First-principles data

Calculations on YInGeSiO7 (space group P1) ((001) in-plane biaxial strain of +2%) with PBEsol yield a mean electron mass of 0.39 m_e.

Calculations on α-CdSO4 (space group Pmn2_1) (under biaxial strain of +3% in the (100) plane, other dimensions fixed) with PBE yield an energy relative to the unstrained cell of 4.969 meV/atom and a mean in-plane stress, positive in tension of 2.405 GPa.

Calculations on ordered Sn1.5Ge0.5C (space group I-4m2) (uniaxial strain ∥ [110]: +2%, transverse dimensions constant) with PBEsol yield an energy relative to the unstrained cell of 3.110 meV/atom and a uniaxial stress, positive in tension of 2.876 GPa.

With PBE+D3(BJ), we obtain for AuSe2NbO7 (space group Cmcm) (remark: without LO-TO splitting) a top optical phonon of 888 cm-1.